hexagonal Fe3Sn (ferromagnetic) was studied in AM05 (remark: doubtful: it includes the strain energy of another functional's geometry), where its formation energy per atom equals 0.1 eV per atom.
Sr3HfTi2O9 (P4/mmm, No. 123) was studied in DFT-r2SCAN, where its conduction-band effective mass equals 0.68 m₀.
Ag3CuNi2Sn2 (P-4m2) was studied in SevenNet-0 (machine-learned potential), where its bulk modulus B0 equals 103 GPa.
Within HSE06@PBE, a sheet of GaTe is found to have a calculated electronic band gap of 2.1 eV.
Within HSE06@PBE, SrTe2 (I4/mcm, No. 140) is found to have a calculated electronic band gap of 0.7 eV.
Within GFN1-xTB (tight binding), ordered Hf0.25Zr0.25Ti0.5S2 (Pm, No. 6) (-3.6% biaxial (001) strain at constant perpendicular cell length) (remark: doubtful: it relaxed to a cell whose proportions differ from the given one's by over 8%) is found to have a harmonic mean of the directional hole effective masses of 0.691 m₀, a strain energy Es of 26.84 meV atom⁻¹ and an average in-plane normal stress (+ tensile, − compressive) of -6.973 GPa.
Within DFT-r2SCAN, CaTlBi (F-43m) (remark: doubtful) is found to have an electronic DOS in a window of about ±0.2 eV centered on the Fermi energy of 0.408 states/eV per atom.
TaNbAs2 (R-3m) was studied in DFT-PBEsol, where its electronic DOS in a window of about ±0.2 eV centered on the Fermi energy equals 0.835 states/eV per atom and its Fermi velocity averaged over the Fermi surface equals 5.001 10⁵ m/s.